compound; symmetry; system; functional; remark; result
Ca₄Sr₂Ba; P3m1, #156; neutral Sr-on-Ba antisite, 28-atom host supercell, chemical potentials taken from the elemental phases; SevenNet-l3i5 (machine-learned potential); -; defect formation enthalpy ΔH_f -0.04 eV
Hf₅N₂; P-1, #2; Ti incorporated on the Hf sublattice (site 3 of 3), 1 in every 20 substituted; r²SCAN+D3(BJ)-ATM+SOC; doubtful: it includes the strain energy of another functional's geometry; ΔE_sub 0.10 eV